Simulation summary

Calculations on a lithium interstitial neighboring lanthanum replacing hafnium in monoclinic HfO2 (P2_1/c) (charge state 0) with r2SCAN (remark: such values missed their lab check, which had only other elements; the frozen core may make Hf's shifts 10 to 20% too large) yield an initial-state Hf 4f core-level binding energy shift relative to the pristine crystal for an atom 2.7 Å from the defect center of -0.09 eV and an initial-state Hf 4f core-level binding energy shift relative to the pristine crystal for an atom 2.9 Å from the defect center of 0.03 eV. With r2SCAN, we obtain for a hydrogen interstitial neighboring aluminum replacing silicon in zircon-type HfSiO4 (charge state 0) (remark: such values missed their lab check, which had only other elements) an initial-state Hf 4f core-level binding energy shift relative to the pristine crystal for an atom 2.7 Å from the defect center of 0.02 eV, an initial-state Hf 4f core-level binding energy shift relative to the pristine crystal for an atom 3.0 Å from the defect center of 0.13 eV, an initial-state Hf 4f core-level binding energy shift relative to the pristine crystal for an atom 3.6 Å from the defect center of -0.23 eV, an initial-state Hf 4f core-level binding energy shift relative to the pristine crystal for an atom 3.8 Å from the defect center of 0.06 eV and an initial-state Hf 4f core-level binding energy shift relative to the pristine crystal for an atom 4.4 Å from the defect center of -0.26 eV.